PBEsol run on huanzalaite (WMgO4), +1.5% uniaxial strain along [100], other dimensions held (remark: doubtful) finished: direction-averaged hole mass m_h (harmonic mean) = 2.421 m_e
TPSSh run on ordered Rb0.5Li1.5S (C2/m, monoclinic) finished: calculated energy band gap = 4.10 eV
PBEsol run on TlC4O2F2 (P-1, triclinic), +0.75% uniaxial strain along [010] finished: energy relative to the unstrained structure = -0.017 meV per atom, axial stress under uniaxial loading (tensile positive) = 0.097 GPa
PET-OMat-S (machine-learned potential) run on In4NAsSb2 (P3m1, trigonal) finished: average volume per atom = 29.4 Å³/atom